Calculated properties

According to LDA, manganese diselenide (MnSe2) (Pa-3) has a total magnetic moment per atom of 0.34 μ_B/atom. When MnSe2 (P-3m1) is measured, the saturation moment per atom is 1.3 μB (monolayer, film, approximate, MBE-grown on GaSe-seeded GaAs).
According to WC, NiFe (P4/nmm) (-2% equibiaxial strain in (110)) has a total magnetic moment per atom of 1.54 μ_B/atom. As measured, unstrained Fe0.5Ni0.5 (alloy, Fm-3m) has a saturation moment per atom of 1.56 μB (single crystal, 300 K, disordered, volume magnetization).
According to LDA, AsMnSe3 (C2/m) has a total magnetic moment per atom of 0.00 μ_B/atom.
According to PBEsol, VSn2Se6 (P-3m1) has a total magnetic moment per atom of 0.13 μ_B/atom.
According to PBEsol, Mn3PtN (R-3m) has a total magnetic moment per atom of 0.00 μ_B/atom.
At the LDA level, FeCo2Pd (Pmmm) shows a total magnetic moment per atom of 1.54 μ_B/atom.
According to PBE, In2MnFeO6 (P-6m2) (shear strain of +2.25% between the [0001] and [1-100] directions) has a total magnetic moment per atom of 0.86 μ_B/atom.
At the optB88-vdW level, ReWS2Se2 (P-6m2) shows a total magnetic moment per atom of 0.05 μ_B/atom.
At the r2SCAN level, FeNiB2 (Amm2) (+2.4% uniaxial deformation along [010]) shows a total magnetic moment per atom of 0.35 μ_B/atom.
At the PBEsol level, double perovskite Ba2FeWO6 (Fm-3m) (+1% equibiaxial strain in (001)) shows a total magnetic moment per atom of 0.40 μ_B/atom.
At the r2SCAN level, CdCr2As2O10 (Fddd) shows a total magnetic moment per atom of 0.27 μ_B/atom.
According to PBE, Ti3VO8 (P-4m2) (+1.6% uniaxial strain along [001]) has a total magnetic moment per atom of 0.08 μ_B/atom.
At the PBEsol level, MnFeAs (P4/nmm) (+0.5% equibiaxial strain in (001)) shows a total magnetic moment per atom of 0.00 μ_B/atom.
At the PBEsol level, CoRhAl2 (P4/mmm) shows a total magnetic moment per atom of 0.03 μ_B/atom.
According to PBEsol, BiFeTa2O8 (Cm) (-1% uniaxial strain along [010]) has a total magnetic moment per atom of 0.42 μ_B/atom.
According to optB86b-vdW, NbVO4 (Cmmm) (+2.25% equibiaxial strain in (001)) (remark: not the ground state) has a total magnetic moment per atom of 0.00 μ_B/atom.
At the PBE level, MnSnTe3 (R3) shows a total magnetic moment per atom of 0.63 μ_B/atom.
According to PW91, Sr2RuNbO6 (P4/mmm) (-2% uniaxial deformation along [110]) has a total magnetic moment per atom of 0.12 μ_B/atom.
At the PBE level, YMnBi2 (I4/mmm) ((100) biaxial strain, ε∥ = +4.5%, ε⊥ = 0) shows a total magnetic moment per atom of 1.02 μ_B/atom.
According to revPBE, SrCoOS (Pmmm) (remark: doubtful) has a total magnetic moment per atom of 0.56 μ_B/atom.
At the rVV10 level, chromium(III) nitride (CrN) (I4/mmm) shows a total magnetic moment per atom of 0.00 μ_B/atom.
At the LDA level, CrMn2GaN (P4/mmm) (-2% equibiaxial strain in (001)) shows a total magnetic moment per atom of 0.36 μ_B/atom.
According to r2SCAN, Cu6FeGeS8 (F-43m) has a total magnetic moment per atom of 0.15 μ_B/atom.
According to PBE+U, ZnCo2O4 (Fd-3m) has a total magnetic moment per atom of 0.00 μ_B/atom.